First-principles data

Crystal	Space group	Functional	Site-resolved spin magnetic moment of Ce [μ_B]	Site-resolved spin magnetic moment of Mo [μ_B]
CeMoO4Cl	Pc	rev-vdW-DF2	0.66	0.04